DFT results

1. trigonal Rb2RhF6(11-20) slab (P-3m1, #164), 5.9-Å-thick slab: HSE06 calculated band gap 2.46 eV
2. BaZn3Al4 (P4/mmm), Si substituting for Al, 1 in 16: r²SCAN (remark: doubtful) substitution energy 0.39 eV
3. tetragonal Hf2Ir(100) slab (I4/mmm, #139), 4.9-Å-thick slab: PBEsol density of states within about 0.2 eV of the Fermi level 1.112 states/eV per atom
4. WMo2CrN4 (P-6m2), (11-20) surface, 7.0 Å film: PET-OMat-S (machine-learned potential) surface energy 2.17 J/m2
5. tetragonal GeP (I4mm), (110) surface, 5.0 Å film: HSE06 work function 5.11 eV
6. layered lithium niobite, Se-on-O substitution (Se_O), 1 out of 16: vdW-DF calculated widest gap near the Fermi level 1.479 eV, calculated gap between filled and empty levels 1.479 eV
7. USbS (P4/nmm): LDA net magnetic moment 0.83 μB/atom
8. hexagonal LiCaSn(11-20) slab (P-6m2, #187), 4.9-Å-thick slab: r²SCAN work function 3.05 eV
9. rhombohedral VP2S6 (R3, #146): r2SCAN+D3(BJ) volume 20.9 Å³/atom
10. Ag3AsS4 (I-42m), (100) surface, 8.4 Å film: r²SCAN electron affinity 5.02 eV
11. cubic BaCaZnIn (F-43m, #216), neutral Ba-on-Ca antisite defect (Ba_Ca), 32-site supercell: r²SCAN density of states within about 0.4 eV of the Fermi level 0.694 states/eV per atom
12. hexagonal La3CSb (P63/mmc, #194), Bi-on-Sb substitution (Bi_Sb), 1 out of 6: r²SCAN substitution energy 0.37 eV